First-principles data

Task: estimate the DFT-HSE06 result for CuGa$_4$Al (No. 140).
Answer: mean density of states in a window of roughly ±0.4 eV centred on E$_F$ 0.267 states/eV per atom

Task: estimate the DFT-r2SCAN result for Nb$_3$Co$_2$RuSi$_3$ (No. 38).
Answer: mean density of states in a window of roughly ±0.4 eV centred on E$_F$ 0.638 states/eV per atom, spin polarization P close to the Fermi level -0.85 %, largest atomic spin magnetic moment 0.644 μB and energy relative to the composition-weighted average of NbRuSi and NbCoSi in their P-62m forms -2.537 meV per atom